Simulation summary

We ran LDA on ordered In<sub>0.5</sub>Al<sub>0.25</sub>Ga<sub>0.25</sub>Se<sub>0.5</sub>Te<sub>0.5</sub> in Pm (remark: doubtful: it includes the strain energy of another functional's geometry) and found that its energy of mixing from InGaSeTe and InAlSeTe in the Pm structure is 16.71 meV/atom.